AgCuSnTe3 (space group Cc, No. 9) | r2SCAN+rVV10 | ΔEf: -0.13 eV atom⁻¹
(100) holmium chromate surface (space group I41/amd, No. 141) | DFT-r2SCAN | workfunction: 5.24 eV
triclinic nickel metavanadate | HSE06, on the structure from r2SCAN+U, of the electrons alone, at long wavelengths | birefringence: 0.175 | refractive index: 2.242
Sc2Ti2O7 (space group C2/m, No. 12) | DFT-PBEsol | magnetization M: 0.00 μ_B/atom
Ga2TeSe2 (space group I41md, No. 109) | rev-vdW-DF2 | magnetization M: 0.00 μ_B/atom
(105) HgSn2Bi2 surface (space group I4/mmm, No. 139) | r2SCAN+rVV10 | E_surf: 0.28 J/m2
tetragonal tin monophosphide | DFT-r2SCAN | bulk modulus: 66 GPa
Cs2SbBr5 (space group Pnma, No. 62) | r2SCAN+rVV10 | ΔEf: -1.43 eV atom⁻¹; vs measured: Cs2SbBr5 (phase not stated): formation enthalpy -264.5 kcal/mol (298 K)
MnFe5 (space group Amm2, No. 38) | r2SCAN+DMFT at 600 K with a fixed double counting | relative change in ρ at one-tenth of the assumed scattering rate: 10 % | paramagnetic PF (DMFT, 600 K): 0.1 μW/(cm K²) | electronic contribution to the thermal conductivity of the paramagnetic phase at 600 K (DMFT): 18.3 W/(m·K)
Ta4GaC2 (space group Cmcm, No. 63) | the Boltzmann equation for a metal (r2SCAN, scaled by Ziman's formula, with PBEsol's spin-orbit correction) | Ziman resistivity ρe-ph at T = 77 K (r²SCAN plus SOC correction, if any): 7.90 micro-ohm cm
ZrFe4Al8 (space group I4/mmm, No. 139) | DFT-r2SCAN | atomic volume: 14.1 Å³ per atom
Hf2Pd (space group I4/mmm, No. 139) | DFT-r2SCAN | bulk modulus: 144 GPa
MgNiMn3O8 (space group R-3m, No. 166), temperature: 300, mass of: Ni, mass: 200.0 | Boltzmann equation in the hybrid HSE06, with Ni's mass set to 200 (remark: without scattering by spins) | average lattice thermal conductivity at 300 K from the Boltzmann transport equation (HSE06, mass of one element changed): 13.72 W/(m·K) | κL along the highest-κL direction with one element's mass modified (BTE, HSE06, 300 K): 16.29 W/(m·K) | phonon thermal conductivity κph in the lowest-κ direction at 300 K, from the Boltzmann equation with the HSE06 hybrid functional and a modified mass for one element: 8.58 W/(m·K) | κL,max/κL,min at 300 K (HSE06 phonon BTE, mass of one element altered): 1.90 | isotopically pure κ_lat at 300 K (orientational average, phonon BTE, HSE06, mass substitution on one element): 14.09 W/(m·K) | κ_lat(300 K) along the a axis from the BTE with HSE06 force constants and mass substitution on one element: 16.29 W/(m·K)
Li2CdTiO4 (space group P2/c) | r2SCANh | εs: 53.7
HgSb2 (space group P-3m1, No. 164) | DFT-r2SCAN | room-temperature resistivity: 35.0 micro-ohm cm
ZrTiS6 (space group Pm) | r2SCAN+rVV10 | atomic volume: 19.8 Å³ per atom
Li4V7O12 (space group C2/m) | r2SCAN+U | bulk modulus: 129 GPa
Zr3S (space group Cmcm, No. 63) | DFT-r2SCAN | bulk modulus: 123 GPa
SrBON (space group P21/c, No. 14) | DFT-HSE06 | calculated VBM–CBM gap: 4.77 eV
Ti2Mo3 (space group I4/mmm, No. 139) | DFT-r2SCAN | ΔEf: -0.09 eV atom⁻¹
V3Zn (space group Cmmm, No. 65) | Meep, on r2SCAN | wire-grid PER at 248 nm: 25.8 dB | WGP transmittance at 248 nm: 55 %
PbPr2S4 (space group I-42d), (100) surface | r2SCAN+rVV10 | E_surf: 0.70 J/m2
Ba2SnSe3F2 (space group Pnma, No. 62) | DFT-r2SCAN | LTC in the direction of easiest heat flow at 300 K from the phonon Boltzmann equation at the r2SCAN level: 1.99 W/(m·K)
Tc2Fe3Si (space group I41/amd, No. 141) | DFT-r2SCAN (remark: the magnetic order is undecided) | largest local moment: 2.76 μB | μ0M: 0.00 T | absolute spin polarisation at the Fermi level: 0.00 % | ferromagnetic stabilization energy relative to the lowest competing magnetic order: -2 meV per magnetic atom
(100) Ra2La2O5 surface (space group Cmce, No. 64) | DFT-r2SCAN | E_surf: 0.51 J/m2
(01-11) NiVTe2 surface (space group P-3m1, No. 164) | r2SCAN+rVV10 | E_surf: 0.65 J/m2
BaLaSn (space group I4/mmm, No. 139) | r2SCAN, with independent particles | thin-film extinction coefficient (k) at λ = 193 nm: 1.82 | n (film, λ = 193 nm): 0.76 | thickness needed to block 193 nm light to OD 3: 63 nm
bismuth nickelate (space group P21/c, No. 14) | r2SCAN+rVV10 | daylight transmittance at a film thickness of 10 nm: 55 % | localized surface plasmon resonance quality factor −ε1/ε2 at 633 nm: 0.00 | 633 nm reflectivity: 31 % | reflectance difference between polarizations at 633 nm: 4 points | average interband ε2 from 800 to 2500 nm: 18.2 | average C_abs/V of a small sphere in water (λ = 700–1350 nm): 8.5 μm² per μm³
Ca2Ni2Zn (space group Immm) | DFT-r2SCAN | atomic volume: 18.9 Å³ per atom
B3 magnesium sulfide | MPB, on r2SCAN with the gap of HSE06 | short-wavelength limit of anomalous group-velocity dispersion in a waveguide: 725 nm
Cr4GeSe8 (space group F-43m, No. 216) | DFT-r2SCAN | thermal-conductivity-weighted median phonon mean free path at 300 K from r2SCAN BTE calculations: 126.6 nm | four-phonon (4ph) share of scattering among the phonons responsible for heat transport at 300 K from the Peierls–Boltzmann equation in r2SCAN: 3.7 %
Mn3CrSe6 (space group R-3), (11-23) surface | DFT-r2SCAN | workfunction: 5.38 eV